compound, space group, system, theory, calculated Eg [eV]
Cs5HBr2F2, C2/m, -, GGA-PBEsol, 3.1
GaN₈Sc₇, #65, cell parameters taken from Sc₇InN₈, DSH, 1.6